Computed values

## (100)-oriented Sc$_{2}$ZrAl$_{5}$ surface (space group I4/mmm, tetragonal), 4.1 Å thick film
hybrid DFT (HSE06) results
work function: 3.83 eV

## Ti$_{4}$Pt$_{4}$GeSi$_{3}$ (space group I$\bar{4}$2m, tetragonal), neutral Ti-on-Pt antisite defect (Ti$_{\mathrm{Pt}}$), supercell of 24 atoms
DFT (r2SCAN) results
mean outward shift of the defect site's first shell of neighbours: 0.014 Å
largest shift of a host atom: 0.041 Å

## Y6Ga2O (space group Fm-3m)
DFT (r2SCAN) results
formation energy: -0.95 eV/atom

## VMnIrNi (space group Pmmm, orthorhombic), neutral Mn-on-Ir antisite defect (Mn$_{\mathrm{Ir}}$), supercell of 32 atoms
DFT-LDA results
density of states within about 0.4 eV of the Fermi level: 0.854 states/eV per atom
spin polarisation near the Fermi level: -1.77 %
net spin moment of the cell: 7.128 μB
largest spin moment on one atom: 1.362 μB

## Fe$_{3}$Co$_{4}$Si (space group I4/mmm, tetragonal)
PBEsol+DMFT results
largest lasting moment of a d shell in the paramagnet: 2.494 μB
largest instantaneous moment of a d shell: 2.728 μB

## SO3 (space group P21/c), Se substituting for S, 1 in 8
DFT (PBEsol) results
remark: doubtful: it includes the strain energy of another functional's geometry
substitution energy: 3.25 eV

## LaRhSn$_{2}$ (space group R$\bar{3}$m, rhombohedral), substitutional Pd impurity at the Rh site (Pd$_{\mathrm{Rh}}$), on 1 of 8 sublattice sites
r2SCAN+rVV10 results
density of states within about 0.4 eV of the Fermi level: 0.470 states/eV per atom

## LaCu$_{2}$SnSb (space group P4/nmm, tetragonal)
DFT (r2SCAN) results
volume: 21.5 Å³/atom

## MgSc2Se4 (space group P-42m)
DFT (PBEsol) results
bulk modulus: 27 GPa

## Pd$_{14}$SnSb (space group P4/mmm, tetragonal)
hybrid DFT (HSE06) results
density of states within about 0.4 eV of the Fermi level: 0.568 states/eV per atom

## Fe6GeSi (space group P4/mmm), neutral Si vacancy, 32-atom cell
DFT (r2SCAN) results
density of states within about 0.4 eV of the Fermi level: 0.525 states/eV per atom
spin polarisation near the Fermi level: -17.07 %
net spin moment of the cell: 61.02 μB
largest spin moment on one atom: 2.730 μB

## (010)-oriented Nb$_{2}$Mo$_{3}$Si$_{10}$ surface (space group Fmmm, orthorhombic), 8.0 Å thick film
DFT (r2SCAN) results
work function: 4.37 eV

## Sr2Sc2Ag2TeSe5 (space group Cm)
r2SCAN+rVV10 results
electron effective mass: 0.82 m_e

## (010)-oriented SrZrSe$_{3}$ surface (space group Pnma, orthorhombic), 5.9 Å thick film
HISS results
calculated band gap: 2.64 eV

## In$_{2}$Ga$_{4}$As$_{3}$Sb$_{3}$ (space group P31m, trigonal), substitutional Cd impurity at the In site (Cd$_{\mathrm{In}}$), on 1 of 6 sublattice sites
GAM results
calculated gap between filled and empty levels: 0.000 eV

## Sr$_{2}$CuSi$_{2}$O$_{7}$ (space group P$\bar{4}$2$_{1}$m, tetragonal), substitutional Li impurity at the Cu site (Li$_{\mathrm{Cu}}$), on 1 of 4 sublattice sites
DFT (PBEsol) results
net spin moment of the cell: 4 μB
largest spin moment on one atom: 0.738 μB

## La$_{3}$As$_{2}$S (space group Immm, orthorhombic)
DFT-LDA results
remark: doubtful: it includes the strain energy of another functional's geometry
formation energy: -1.81 eV/atom

## In$_{4}$NP$_{3}$ (space group Amm2, orthorhombic), neutral vacant P site (Va$_{\mathrm{P}}$) (site 2 of 2), supercell of 32 atoms
DFT (r2SCAN) results
mean outward shift of the defect site's first shell of neighbours: -0.221 Å
largest shift of a host atom: 0.439 Å

## AuBi2Sb (space group R-3m), (10-10) surface, 5.0 Å film
DFT (r2SCAN) results
work function: 3.84 eV

## Cs$_{3}$Rb$_{2}$I$_{5}$, (100) film, around 8 Å thick, {211} surface in the parent cubic setting, substitutional K on the outermost Cs sites
sX-LDA results
ionization potential: 5.65 eV

## W$_{3}$Si$_{5}$C$_{8}$ (space group Pm, monoclinic)
DFT (r2SCAN) results
lattice constant a: 5.614 Å
lattice constant b: 3.080 Å
lattice constant c: 10.52 Å

## Cd2Zn4S3Se3 (space group Pmm2), As substituting for Se (site 2 of 3), 1 in 6
r2SCAN+D3(BJ) results
calculated widest gap near the Fermi level: 1.319 eV
calculated gap between filled and empty levels: 0.000 eV

## Ca3Al2O6 (space group I4/mmm), (101) surface, 10.8 Å film
DFT-LDA results
ionization potential: 5.16 eV

## (10$\bar{1}$0)-oriented SnGe surface (space group P6$_{3}$mc, hexagonal), 11.2-Å-thick slab passivated with hydrogen
hybrid DFT (HSE06) results
electron affinity: 3.78 eV

## Au$_{6}$Si (space group P4/mmm, tetragonal), neutral interstitial N atom (N$_{\mathrm{i}}$), supercell of 28 atoms
TM results
density of states within about 0.4 eV of the Fermi level: 0.308 states/eV per atom

## (100)-oriented SnO$_{2}$ surface (space group Pnma, orthorhombic), 9.2 Å thick film
HISS results
calculated smallest direct gap: 2.979 eV
experiment: SnO2 (P42/mnm): band gap 3.5 eV (n-type electrode)

## (110)-oriented La$_{6}$CN$_{2}$ surface (space group P$\bar{1}$, triclinic), 12.4 Å thick film
DFT (r2SCAN) results
remark: doubtful: the cells may differ in a second way, such as a distortion that only some of them made, so their differences needn't come from the stated change
work function: 2.57 eV

## YFeGe (space group I4/mmm, tetragonal)
DFT (r2SCAN) results
remark: doubtful: it includes the strain energy of another functional's geometry
formation energy: -0.44 eV/atom

## WMo$_{3}$Se$_{4}$Te$_{4}$ (space group Cm, monoclinic), sheet, 2 layers thick
PET-OMat-S+D3(BJ) (machine-learned potential) results
cleavage energy: 0.61 J/m2

## (11$\bar{2}$0)-oriented CsHSe surface (space group R3m, rhombohedral), 14.0 Å thick film
DFT (r2SCAN) results
surface energy: 0.17 J/m2

## Rh3Sn (space group I4/mmm), (100) surface, 5.9 Å film
WC results
density of states within about 0.2 eV of the Fermi level: 1.098 states/eV per atom

## Rh$_{4}$PtAl$_{5}$ (space group P4/mmm, tetragonal), neutral vacant Al site (Va$_{\mathrm{Al}}$) (site 3 of 3), supercell of 40 atoms
HSE12s results
density of states within about 0.4 eV of the Fermi level: 0.228 states/eV per atom